Computed values

According to r2SCAN-D4//PBE0-D3(BJ), the gas-phase reaction Rh(acac)(C4H6) → Rh(C4H6) + acac (C4H6: butadiene, acac: acetylacetonato) (remark: not checked against measurements) has a bond dissociation enthalpy, ΔH_298 of 442.8 kJ mol⁻¹. According to r2SCAN-D4//PBE0-D3(BJ), the gas-phase reaction GeHI3 → GeHI2 + I has a bond dissociation enthalpy, ΔH_298 of 230.5 kJ mol⁻¹. According to ωB97M-V//PBE0-D3(BJ), the gas-phase reaction SF4 → SF3 + F (remark: not checked against measurements) has a bond dissociation enthalpy, ΔH_298 of 396.3 kJ mol⁻¹, a Gibbs free energy of reaction at 298 K and 1 bar of 348 kJ mol⁻¹, a Gibbs free energy of reaction at 500 K and 1 bar of 316 kJ mol⁻¹ and a Gibbs free energy of reaction at 700 K and 1 bar of 283 kJ mol⁻¹. At the ωB97M-V//PBE0-D3(BJ) level, the gas-phase reaction AlI → Al + I (remark: not checked against measurements) shows a bond dissociation enthalpy, ΔH_298 of 355.4 kJ mol⁻¹, a Gibbs free energy of reaction at 298 K and 1 bar of 326 kJ mol⁻¹, a Gibbs free energy of reaction at 500 K and 1 bar of 306 kJ mol⁻¹ and a Gibbs free energy of reaction at 700 K and 1 bar of 286 kJ mol⁻¹. At the PBE0-D3(BJ) level, the gas-phase reaction ZnMe(SiH3) → Zn(SiH3) + Me (remark: the same calculation in ωB97M-V missed its lab check) shows a bond dissociation enthalpy, ΔH_298 of 285.4 kJ mol⁻¹ and a reaction entropy at 298 K and 1 bar of 144 J/(mol K). At the r2SCAN-D4//PBE0-D3(BJ) level, the gas-phase reaction MnF2 → MnF + F shows a bond dissociation enthalpy, ΔH_298 of 538.4 kJ mol⁻¹. At the ωB97M-V//PBE0-D3(BJ) level, the gas-phase reaction Ir(acac)(chd) → Ir(chd) + acac (acac: acetylacetonato, chd: 1,3-cyclohexadiene) (remark: not checked against measurements) shows a bond dissociation enthalpy, ΔH_298 of 500.3 kJ mol⁻¹, a Gibbs free energy of reaction at 298 K and 1 bar of 434 kJ mol⁻¹, a Gibbs free energy of reaction at 500 K and 1 bar of 387 kJ mol⁻¹ and a Gibbs free energy of reaction at 700 K and 1 bar of 340 kJ mol⁻¹. At the ωB97M-V//PBE0-D3(BJ) level, the gas-phase reaction InCpMe2 → InCpMe + Me (remark: not checked against measurements) shows a bond dissociation enthalpy, ΔH_298 of 253.5 kJ mol⁻¹, a Gibbs free energy of reaction at 298 K and 1 bar of 202 kJ mol⁻¹, a Gibbs free energy of reaction at 500 K and 1 bar of 167 kJ mol⁻¹ and a Gibbs free energy of reaction at 700 K and 1 bar of 132 kJ mol⁻¹. At the ωB97M-V//PBE0-D3(BJ) level, the gas-phase reaction In(SiH3)Cl2 → In(SiH3)Cl + Cl (remark: not checked against measurements) shows a bond dissociation enthalpy, ΔH_298 of 386.5 kJ mol⁻¹, a Gibbs free energy of reaction at 298 K and 1 bar of 343 kJ mol⁻¹, a Gibbs free energy of reaction at 500 K and 1 bar of 312 kJ mol⁻¹ and a Gibbs free energy of reaction at 700 K and 1 bar of 281 kJ mol⁻¹. At the r2SCAN-D4//PBE0-D3(BJ) level, the gas-phase reaction GeH3(NEtMe) → GeH3 + NEtMe (remark: not checked against measurements) shows a bond dissociation enthalpy, ΔH_298 of 263.5 kJ mol⁻¹. At the r2SCAN-D4//PBE0-D3(BJ) level, the gas-phase reaction ScEt3 → ScEt2 + Et (remark: not checked against measurements) shows a bond dissociation enthalpy, ΔH_298 of 267.4 kJ mol⁻¹. According to ωB97M-V//PBE0-D3(BJ), the gas-phase reaction AlCl2(NEt2) → AlCl(NEt2) + Cl (remark: not checked against measurements) has a bond dissociation enthalpy, ΔH_298 of 506.1 kJ mol⁻¹, a Gibbs free energy of reaction at 298 K and 1 bar of 464 kJ mol⁻¹, a Gibbs free energy of reaction at 500 K and 1 bar of 434 kJ mol⁻¹ and a Gibbs free energy of reaction at 700 K and 1 bar of 404 kJ mol⁻¹.